Calculated properties

With r²SCAN, we obtain for barium hexafluoroiridate(IV) (space group R-3) (remark: the magnetic order is undecided) a net magnetization of 0.12 μB per atom.